Simulation summary

Calculations on CH3CH(C)NCHCNC adsorbed on Ni(111) with rev-vdW-DF2 (remark: this method missed its lab check) yield a formation energy (against CH4(g), NH3(g) and H2(g)) of 8.14 eV.
Calculations on WHCl4(ads) on W(110) with RPBE//rev-vdW-DF2 (remark: the same calculation in rev-vdW-DF2 missed its lab check; some starts fell apart, so it may be short-lived) yield a formation energy (against W(s), HCl(g) and H2(g)) of -3.95 eV.
With ωB97M-V//ωB97X-D3(BJ), we obtain for the gas-phase oxidative-addition pathway from RhCl(PF3)2 + CH3CH2I to Rh(C2H5)ClI(PF3)2 a Eckart tunneling factor at the highest transition state (100 °C) of 1.1, a Eckart tunneling factor at the highest transition state (200 °C) of 1, a Eckart tunneling factor at the highest transition state (300 °C) of 1 and a Eckart tunneling factor at the highest transition state (400 °C) of 1.
Calculations on the gas-phase reaction HfCpCl3 + cyclo[OSiH2OSiH2OSiH2] → Hf(OSiH2OSiH2OSiH2Cl)CpCl2 (second reactant: a molecular model of a siloxane ring of three Si; surface modeled: silica) with transition-state theory with Eckart tunneling on ωB97M-V//ωB97X-D3(BJ) (remark: not checked against measurements) yield a log10 of the rate constant in cm³ molecule⁻¹ s⁻¹ (100 °C, high-pressure limit) of -23.8, a log10 of the rate constant in cm³ molecule⁻¹ s⁻¹ (200 °C, high-pressure limit) of -22.2, a log10 of the rate constant in cm³ molecule⁻¹ s⁻¹ (300 °C, high-pressure limit) of -21.1 and a log10 of the rate constant in cm³ molecule⁻¹ s⁻¹ (400 °C, high-pressure limit) of -20.4.
Calculations on an ordered monolayer of the carboxylic acid C13H26O2 (R-COOH → RCOO* + ½ H2, R = dodecyl) on bare Ag(111) surface (5.56 molecules per square nanometre, with 2 in the computational cell) with rev-vdW-DF2 (remark: this kind of calculation missed its lab check) yield a monolayer thickness (from the uncoated surface's top atom to the molecules', not counting H) of 16.5 Å.
Calculations on the gas-phase ion-pair formation e⁻ + AlHCl2 → AlCl2⁺ + H⁻ + e⁻ with ωB97M-V//ωB97X-D3(BJ) (remark: not checked against measurements) yield a thermochemical threshold energy at 0 K of 10.59 eV.
With r2SCAN+rVV10, we obtain for a full inhibitor layer of butanethiol (bound by BuSH + Cl* → C4H9S* + HCl) on 2×1-reconstructed Si(100) with both atoms of each dimer terminated by one Cl apiece (lateral cell area 1.18 nm², 6.8 molecules per square nanometre) (remark: the full layer is unfavourable at 200 °C and 100 Pa; this layer may not form) a highest occupied level of the slab (relative to vacuum) of -4.09 eV and a lowest unoccupied level of the slab (relative to vacuum) of -2.46 eV.
Calculations on V_O–2H complex in low-density a-InGaZnO4 (5.24 g/cm³) (site average) with DD-PBE0 + transition-state theory with r2SCAN prefactors (remark: a learned potential made the glass; not checked against measurements) yield a log10 of the lowest-barrier hop's rate per second (charge 0, from two H on metals to one H on metal and a hydroxyl, at 100 °C) of -8.5, a log10 of the lowest-barrier hop's rate per second (charge 0, from two H on metals to one H on metal and a hydroxyl, at 250 °C) of -2.3 and a log10 of the lowest-barrier hop's rate per second (charge 0, from two H on metals to one H on metal and a hydroxyl, at 400 °C) of 1.3.
With transition-state theory on rev-vdW-DF2//r2SCAN+rVV10, we obtain for tetrakis(dimethylamido)hafnium adsorbed on a full inhibitor layer of acetic acid (bound by AcOH + OH* → C2H3O2* + H2O; 5.4 per nm²) on a-Al2O3 with an OH site density of 7.2 sites/nm² (in-plane cell area 1.11 nm², pressure of the gas 10 Pa) (remark: not checked against measurements; one patch of a glass that a learned potential made; the reference layer relaxed to a lower form; the slab has a lower form; with estimated vibrations) a log10 of the equilibrium fractional coverage by the intact molecule, ignoring reactions (250 °C) of -11.4.
With optB88-vdW//rev-vdW-DF2, we obtain for *HCOOH + *Cl → *HCOO + *HCl on Ru(0001) (remark: not checked against measurements) a reaction energy (each species adsorbed separately) of 0.86 eV.
With PBE0-D3(BJ)//ωB97X-D3(BJ), we obtain for gaseous Mo(NCMe) (name: (acetonitrile)molybdenum) (remark: not checked against measurements) a vertical ionization energy of 7.17 eV, an adiabatic ionization energy (the cation is rearranged) of 5.65 eV and a vertical electron affinity of 0.48 eV.
Calculations on the gas-phase reaction GaMe2(OEt) → GaMe(OEt) + Me with a collision-limit estimate on PBE0-D3(BJ) (remark: not checked against measurements) yield a log10 of an upper bound on the high-pressure rate constant in s⁻¹ (200 °C) of -14.9, a log10 of an upper bound on the high-pressure rate constant in s⁻¹ (300 °C) of -9.1 and a log10 of an upper bound on the high-pressure rate constant in s⁻¹ (400 °C) of -5.0.